DFT results

compound	symmetry	system	functional	result	experiment
chalcopyrite CuBSe2	I-42d, tetragonal	-	r2SCAN	formation energy -0.19 eV/atom	-
Nb5Pb2Te2 (niobium lead telluride)	I4/mmm, tetragonal	-	r2SCAN+rVV10	formation energy -0.20 eV/atom	-
Dy-Y-Pt-Al compound Dy5Y3Pt2Al2	F-43m, cubic	-	r2SCAN	modulus of elasticity in shear 31 GPa; Young's modulus 80 GPa	-
Li5TaO5 (lithium tantalum oxide)	C2/m, monoclinic	-	r2SCAN	formation energy -2.53 eV/atom	-
fluorite-type PtAl2	Fm-3m	-	r2SCAN	density 8.04 g cm⁻³; E_coh 5.25 eV/atom; DOS at the Fermi level 0.38 per eV per atom	density = 7.963 g/cm³ (X-ray)
SbPS4 (antimony thiophosphate)	P-1, triclinic	-	r2SCAN+rVV10	formation energy -0.32 eV/atom	-
CsSc3Zr2N6 (cesium scandium zirconium nitride)	P63/mmc, hexagonal	-	r2SCAN	net magnetization 0.00 μ_B/atom	-
Lu-Ni-Al compound Lu2NiAl	Fm-3m, cubic	(311)-oriented surface	r2SCAN	work function φ 3.30 eV	-
Ag3AsSe4	I-42m	-	r2SCAN	net magnetization 0.00 μ_B/atom	-
Mg(BF4)2	P-3m1	-	r2SCAN+U, scaled to measurement	Eem(Mn²⁺) from r²SCAN+U 2.26 eV	-
Ba2SnTe4 (barium tin telluride)	Ama2, orthorhombic	-	r2SCAN+rVV10	net magnetization 0.00 μ_B/atom	-
Ti4Os5Ge	C2/m	(201) surface	r2SCAN	surface energy 3.03 J/m²	-